Compound; Symmetry; System; Theory; Energy difference ΔE with respect to the unstrained lattice [meV/atom]; Average in-plane stress (tensile positive) [GPa]
ordered Ge₀.₇₅Si₀.₂₅; R3m, rhombohedral; (0001)-plane biaxial strain: -1.5%; GFN1-xTB (tight binding); 5.136; -2.349